Rb2MgGeTe4 (I-42m), -1.6% biaxial strain in the (100) plane / B3LYP / computed energy band gap: 1.95 eV